Calculated properties

Crystal; Case; Functional; Remark; Result
gas-phase reaction W(NEt2)6 → W(NHEt)(NEt2)5 + C2H4; -; ωB97M(2)//PBE0-D3(BJ); not checked against measurements; ΔH_298K for the reaction 50.1 kJ mol⁻¹
gas-phase reaction Al(Me-amd)(CH3)2 → Al(Me-amd) + C2H6; Me-amd: N,N'-dimethylacetamidinate; ωB97M-V//PBE0-D3(BJ); not checked against measurements; ΔH_298K of reaction 181.5 kJ mol⁻¹
gas-phase reaction Rh(Me-amd)(CO) + HCl → RhH(Me-amd)Cl(CO); Me-amd: N,N'-dimethylacetamidinate; r2SCAN-D4//ωB97X-D3(BJ); the same calculation in ωB97M-V missed its lab check on transition metals' reaction enthalpies; 298 K reaction enthalpy -160.7 kJ mol⁻¹
the gas-phase reaction Hf(CH3O)(MeCp)2(CH3) + SiH3OH → Hf(OSiH3)(MeCp)2(CH3) + CH3OH; "second reactant: a molecular model of a lone silanol, in its smallest model; surface modeled: silica"; r2SCAN-D4//ωB97X-D3(BJ); not checked against measurements; 298 K reaction enthalpy -22.4 kJ mol⁻¹
gas-phase reaction Ir(cod)Cp → Ir(cod) + Cp; cod: 1,5-cyclooctadiene; optB88-vdW//PBE0-D3(BJ); not checked against measurements; ΔH_298K of reaction 427.2 kJ mol⁻¹
gas-phase reaction Ge(iPr)Cl3 → GeHCl3 + propene; -; ωB97M-V//PBE0-D3(BJ); not checked against measurements; "ΔH_298K for the reaction 134.8 kJ mol⁻¹; ΔG_rxn at 298 K and 1 bar 85 kJ mol⁻¹; ΔG_rxn at 500 K and 1 bar 49 kJ mol⁻¹; ΔG_rxn at 700 K and 1 bar 14 kJ mol⁻¹"
gas-phase reaction Rh(C2H4)2Cp → Rh(C2H4)2 + Cp; -; ωB97M-V//PBE0-D3(BJ) in PySCF; "not checked against measurements; unsure, as CCSD(T) disagrees"; ΔH_298K of reaction 327.9 kJ mol⁻¹
gas-phase reaction Sn(OEt)4 + HF → SnF(OEt)3 + EtOH; -; ωB97M-V//PBE0-D3(BJ); not checked against measurements; "ΔH_298K for the reaction -28.7 kJ mol⁻¹; ΔG_rxn at 298 K and 1 bar -42 kJ mol⁻¹; ΔG_rxn at 500 K and 1 bar -52 kJ mol⁻¹; ΔG_rxn at 700 K and 1 bar -63 kJ mol⁻¹"
the gas-phase reaction Ge(acac)2 + H2O → Ge(OH)(acac) + Hacac; acac: acetylacetonato; ωB97M(2)//PBE0-D3(BJ); not checked against measurements; ΔH_298K for the reaction 5.9 kJ mol⁻¹
gas-phase reaction SnMe(NMe2)3 → SnHMe(NMe2)2 + MeN=CH2; -; ωB97M(2)//PBE0-D3(BJ); not checked against measurements; ΔH_298K for the reaction 102.2 kJ mol⁻¹
gas-phase reaction BH2F → BF + H2; -; RPBE//PBE0-D3(BJ); not checked against measurements; ΔH_298K of reaction 199.5 kJ mol⁻¹
gas-phase reaction Hf(CH3)2Cp2 + SiF(OSiH3)3 → Hf(CH3)Cp2F + Si(CH3)(OSiH3)3; "second reactant: a molecular model of a fluoride; surface modeled: silica"; ωB97M-V//ωB97X-D3(BJ); not checked against measurements; "298 K reaction enthalpy -72.8 kJ mol⁻¹; reaction Gibbs energy ΔrG at 100 °C and 1 bar -73.0 kJ mol⁻¹; reaction Gibbs energy ΔrG at 200 °C and 1 bar -73.2 kJ mol⁻¹; reaction Gibbs energy ΔrG at 300 °C and 1 bar -73.4 kJ mol⁻¹; reaction Gibbs energy ΔrG at 400 °C and 1 bar -73.6 kJ mol⁻¹"
gas-phase ligand-exchange reaction Rh(CH2CHCH2)3 + BH3 → RhH(CH2CHCH2)2 + BH2CH2CHCH2; -; PBE0-D3(BJ)//ωB97X-D3(BJ); not checked against measurements; 298 K reaction enthalpy -4.1 kJ mol⁻¹
gas-phase conversion of Rh(CH2CHCH2)(CO)2 to Rh(HCOO)(CO)2 via protonolysis by HCOOH with release of CH3CHCH2; -; PBE0-D3(BJ)//ωB97X-D3(BJ); the same calculation in ωB97M-V missed its lab check on transition metals' reaction enthalpies; 298 K reaction enthalpy 5.1 kJ mol⁻¹
gas-phase reaction SiClI3 → SiClI + I2; -; ωB97M(2)//PBE0-D3(BJ); not checked against measurements; ΔH_298K of reaction 282.6 kJ mol⁻¹
the gas-phase reaction Al(CH3CH(CH3)O)(C2H5)2 → Al(C2H5)2(CH3) + CH3CHO; -; ωB97M-V//PBE0-D3(BJ); not checked against measurements; ΔH_298K of reaction 176.8 kJ mol⁻¹
gas-phase reaction Zn(Me-amd)2 + H2O → Zn(OH)(Me-amd) + HMe-amd; Me-amd: N,N'-dimethylacetamidinato; PBE0-D3(BJ); not checked against measurements; "ΔH_298K for the reaction 38.3 kJ mol⁻¹; entropy of reaction at 298 K and 1 bar 34 J/(mol K)"
the gas-phase reaction MoOCl4 + Si(NH2)(OSiH3)3 → Mo(OSi(OSiH3)3)(NH2)Cl4; "second reactant: a molecular model of an amino group on oxide; surface modeled: silicon oxynitride"; PBE0-D3(BJ)//ωB97X-D3(BJ); not checked against measurements; 298 K reaction enthalpy -16.6 kJ mol⁻¹
ligand-exchange reaction Si(CH3)3(N(CH3)2) + Si2H6 → SiH(CH3)2(N(CH3)2) + CH3SiH2SiH3 in the gas phase; -; PW6B95-D3(BJ)//ωB97X-D3(BJ); not checked against measurements; 298 K reaction enthalpy 6.4 kJ mol⁻¹
the gas-phase addition MoO2F2 + BCl3 → MoO(BCl2O)ClF2; -; ωB97M-V//ωB97X-D3(BJ); not checked against measurements; "298 K reaction enthalpy -74.5 kJ mol⁻¹; reaction Gibbs energy ΔrG at 100 °C and 1 bar -11.6 kJ mol⁻¹; reaction Gibbs energy ΔrG at 200 °C and 1 bar 6.2 kJ mol⁻¹; reaction Gibbs energy ΔrG at 300 °C and 1 bar 23.8 kJ mol⁻¹; reaction Gibbs energy ΔrG at 400 °C and 1 bar 41.4 kJ mol⁻¹"
gas-phase reaction SiH3Me + HF → SiH3F + CH4; -; r2SCAN-D4//PBE0-D3(BJ); -; ΔH_298K for the reaction -129.5 kJ mol⁻¹
gas-phase reaction MoO2Cl2 + SiH4 → MoO2HCl + SiH3Cl; -; ωB97M(2)//PBE0-D3(BJ); not checked against measurements; ΔH_298K for the reaction 50.6 kJ mol⁻¹
gas-phase reaction Se(vinyl)2 → SeH(vinyl) + C2H2; -; CCSD(T)//PBE0-D3(BJ); not checked against measurements; ΔH_298K for the reaction 140.9 kJ mol⁻¹
gas-phase silylation Co(acac)2 + SiH4 → Co(SiH3)(acac) + Hacac; Hacac: acetylacetone (enol), acac: acetylacetonate; ωB97M-V//ωB97X-D3(BJ); not checked against measurements; "298 K reaction enthalpy 175.6 kJ mol⁻¹; reaction Gibbs energy ΔrG at 100 °C and 1 bar 151.4 kJ mol⁻¹; reaction Gibbs energy ΔrG at 200 °C and 1 bar 144.7 kJ mol⁻¹; reaction Gibbs energy ΔrG at 300 °C and 1 bar 138.1 kJ mol⁻¹; reaction Gibbs energy ΔrG at 400 °C and 1 bar 131.4 kJ mol⁻¹"
ligand-exchange reaction Si(CH3)3(N(CH3)2) + BH3 → SiH(CH3)2(N(CH3)2) + BH2CH3 in the gas phase; -; PBE0-D3(BJ)//ωB97X-D3(BJ); not checked against measurements; 298 K reaction enthalpy -12.2 kJ mol⁻¹
gas-phase conversion of SiH2Cl2 to SiHCl2NHC(CH3)3 via protonolysis by (CH3)3CNH2 with release of H2; -; CCSD(T)//ωB97X-D3(BJ); -; 298 K reaction enthalpy -65.8 kJ mol⁻¹
the gas-phase reaction Zn(C2H5)I → ZnI + C2H5; -; PBE0-D3(BJ); not checked against measurements; "ΔH_298K of reaction 261.4 kJ mol⁻¹; entropy of reaction at 298 K and 1 bar 171 J/(mol K)"
gas-phase reaction ZrCp(NMe2)3 + NH3 → Zr(NH2)(NMe2)3 + CpH; -; r2SCAN-D4//PBE0-D3(BJ); not checked against measurements; ΔH_298K for the reaction 89.7 kJ mol⁻¹
gas-phase reaction SiCl(CH3)3 + SiH(OSiH3)3 → Si(CH3)3(Si(OSiH3)3) + HCl; "second reactant: a molecular model of a hydride; surface modeled: silica"; ωB97M-V//ωB97X-D3(BJ); not checked against measurements; "298 K reaction enthalpy 129.1 kJ mol⁻¹; reaction Gibbs energy ΔrG at 100 °C and 1 bar 135.7 kJ mol⁻¹; reaction Gibbs energy ΔrG at 200 °C and 1 bar 138.2 kJ mol⁻¹; reaction Gibbs energy ΔrG at 300 °C and 1 bar 140.7 kJ mol⁻¹; reaction Gibbs energy ΔrG at 400 °C and 1 bar 143.3 kJ mol⁻¹"
gas-phase reaction MoO2Br2 + SiH3OH → MoO(OSiH3)(OH)Br2; "second reactant: a molecular model of a lone silanol, in its smallest model; surface modeled: silica"; PW6B95-D3(BJ)//ωB97X-D3(BJ); not checked against measurements; 298 K reaction enthalpy -18.5 kJ mol⁻¹
gas-phase reaction SiMe3Cl + NH3 → SiMe3(NH2) + HCl; -; ωB97M-V//PBE0-D3(BJ); -; "ΔH_298K for the reaction 57.0 kJ mol⁻¹; ΔG_rxn at 298 K and 1 bar 55 kJ mol⁻¹; ΔG_rxn at 500 K and 1 bar 53 kJ mol⁻¹; ΔG_rxn at 700 K and 1 bar 50 kJ mol⁻¹"
gas-phase reaction WF6 + Si(OH)2(OSiH3)2 → W(OSi(OH)(OSiH3)2)F5 + HF; "second reactant: a molecular model of a geminal silanol; surface modeled: silica"; PBE0-D3(BJ)//ωB97X-D3(BJ); not checked against measurements; 298 K reaction enthalpy -16.6 kJ mol⁻¹